Zn on In's site near the interface of amorphous HfO2 on amorphous In2O3, 3.1 Å into the amorphous In2O3 from interface 1 by TASK (remark: one site in one model; a metastable level in HSE06; the glass itself may hold the carrier; includes a wider rearrangement of the stack; involves a charge at which the stack's own anions bond to each other; the same calculation in HSE06 missed its lab check) → (+1/0) charge transition level above the a-In₂O₃ VBM 1.10 eV
beta-gallia, Ca–Hf complex (Ca_Ga–Hf_Ga), charge +1, spin 1/2, on the Ga site with 6 O at a mean 2.00 Å and the Ga site with 6 O at a mean 2.00 Å, about C1 symmetry, nucleus: O with 2 Ga at 1.91 to 2.07 Å and 1 Ca at 2.29 Å, with the most spin by HSE → ¹⁷O Fermi contact term -55.1 MHz, ¹⁷O anisotropic hfi parameter (A∥ − a)/2 -125 MHz, ¹⁷O CQ -14.1 MHz, asymmetry of the EFG tensor 0.59, integrated spin magnetization in the atom's Voronoi volume 0.845 electrons, net s-electron spin within the atom's projector augmented-wave sphere 0.013 electrons
Sn_4 on bare wz-ZnO(101̄0), lowest-energy isomer identified, without surface reaction by GGA-PBEsol (remark: the same calculation in r2SCAN+rVV10 missed its lab check; the program warned about an electronic state) → cohesive energy per atom of the adsorbed cluster, including its bonding to the surface, vs. free atoms (positive = bound) 3.32 eV
N/Ni(100) (single adatom) by RPBE (remark: the same calculation in r2SCAN+rVV10 missed its lab check on barriers) → hopping barrier along the easiest diffusion direction 1.370 eV
reaction 2 Ni(PF3)4(g) + 9/4 [AlH(CH3)2]2(g) → Ni2Al3(s) + 3/2 Al(CH3)3(g) + 8 PF3(g) + 9/2 CH4(g) by rev-vdW-DF2 (remark: this method missed its lab check, putting depositions too far uphill) → E_elec(products) − E_elec(reactants) -0.87 eV, reaction free energy at 200 °C with each gas at 1 bar -7.72 eV, reaction free energy at 300 °C with each gas at 1 bar -9.08 eV, reaction free energy at 400 °C with each gas at 1 bar -10.40 eV
the product complex of the gas-phase ligand exchange RhH2Cl + AlH3 → RhH3 + AlH2Cl, singlet by ωB97X-D3(BJ) → entropy change from the isolated reactants at 298 K and 1 bar -139.7 J/(mol K), additional inter-reactant Rh–Al bond distance 2.37 Å, Rh-Al Mayer bond order (extra bond between the reactants) 0.72, additional inter-reactant Rh–H bond distance 1.80 Å, Rh-H Mayer bond order (extra bond between the reactants) 0.43, total Hirshfeld charge of the reactant 1 fragment -0.07 e
TiN(111) with a full layer of O on the sites of the next N layer and H on one O in three, band of the Mo-O stretch of O bonded to Mo and three Ti (mixed with the symmetric Ti-O stretch of O bonded to Mo and three Ti; one mode per cell) at the reacting site after the step O-H* + MoO2Cl2 → O-MoO2Cl* + HCl, 0.9 nm² surface cell by rev-vdW-DF2 (remark: not checked against measurements; an idealized termination; the product may have lower forms) → IIR per cell (E ⊥ surface) 0.7 km/mol
zinc-blende GeSi (F4̄3m), W at the Si position, ordered structure, charge state -1, 1 unpaired electron by HSE (remark: from a small supercell, whose images affect the defect strongly) → W–Ge distance to the 4 nearest Ge neighbors 2.44 Å